Calculated properties

| Formula | Space group | Method | Result | measured |
|---|---|---|---|---|
| V6O13 | Cm | HSE06 hybrid DFT | calculated band gap 0.0 eV | V6O13 (phase not stated): band gap = 0.12 eV (100 K, insulating phase, approximate, angle-integrated photoemission gap, soft X-ray photoemission) |
| monoclinic Sr2ZnGa | P2_1/m | r2SCAN meta-GGA | elastic constant (C44) 22.7 GPa; elastic constant (C55) 10.4 GPa; elastic constant (C66) 16.7 GPa; elastic constant (C15) 7.4 GPa; elastic constant (C25) 4.1 GPa; elastic constant (C35) -9.9 GPa | - |
| rhombohedral ordered Cs0.5Rb0.125K0.375Br | R-3m | r2SCAN+rVV10 | electron effective mass 0.39 electron masses | - |
| NaCaTiTaO6 | Pc | HSE06 hybrid DFT | calculated band gap 4.1 eV | - |
| trigonal Ba2YSn2F11 | P3_2 | r2SCAN meta-GGA | mean Bader charge (Ba) 1.75 e; mean Bader charge (Y) 2.38 e; mean Bader charge (Sn) 1.57 e; mean Bader charge (F) -0.82 e | - |
| C26H24Br2CoN4O8 | P-1 | r2SCAN+rVV10 | magnetic moment 0.0 μB per atom | - |
| monoclinic Hf4Ir2In5 | P2/m | r2SCAN meta-GGA | mean interband ε2 from 800 to 2500 nm 39 | - |
| Zr9Ni2P4 | P4/mbm | r2SCAN meta-GGA | states at the Fermi level 0.95 per eV per atom | - |
| orthorhombic Ni(O2)F | C222_1 | r2SCAN+U | resistivity times mean free path along worst axis 73.7 ×10⁻¹⁶ Ω m²; spin polarisation of current 100 % | - |
| orthorhombic ordered LiI0.25Br0.25Cl0.5 | Pmn2_1 | r2SCAN+rVV10 | quadrupole coupling size (Br) 22.8 MHz; highest NQR line (Br) 12.5 MHz; field gradient Vzz (Cl) 1.22 ×10²¹ V/m²; field gradient's asymmetry (Cl) 0.66; quadrupole coupling size (Cl) 2.41 MHz; highest NQR line (Cl) 1.29 MHz | - |
| FrK2Ga9 | I-4m2 | r2SCAN shifted to the HSE06 gap | refractive index at 589 nm (across c) 4.11; refractive index at 589 nm (along c) 6.00 | - |
| orthorhombic Ca3AlSb3 | Pnma | r2SCAN+rVV10 | hydrostatic bulk modulus 42.4 GPa | bulk modulus = 39.1 GPa (speed of sound) |
| Pd5In2Sb | I4/mmm | r2SCAN meta-GGA | nearest neighbours (Pd–In) 2.74 Å; nearest neighbours (Pd–Pd) 2.80 Å; nearest neighbours (Pd–Sb) 2.80 Å | - |
| Sc2RhIr | P4/mmm | r2SCAN meta-GGA | states at Fermi level with spin-orbit coupling 0.25 per eV per atom; cohesive energy with spin-orbit coupling 6.01 eV/atom | - |
| monoclinic Sr4MoO6 | C2/c | r2SCAN+U | hole mass (along c) 3.5 m_e; hole mass (along b) 7.7 m_e | - |
| tetragonal Nb5Mo4Au | P4/mmm | r2SCAN meta-GGA | states at Fermi level with spin-orbit coupling 0.88 per eV per atom | - |